DFT results

Crystal	Case	Functional	Remark	Nuclear quadrupole coupling constant C_Q of ⁷¹Ga [MHz]	Asymmetry parameter of the nuclear quadrupole interaction
amorphous InGaZnO4 quenched at 270 K/ps	Ga atom (bonded to 4 O; 3.48 Å from the defect) at interstitial H (charge +1; as a hydroxyl; nearest metals Ga at 2.3 Å, Zn at 2.5 Å, Zn at 2.7 Å, In at 2.8 Å and In at 3.5 Å)	DFT-r2SCAN	such values missed their lab check; a learned potential made the glass; includes a lasting rearrangement of the glass	-16.3	0.52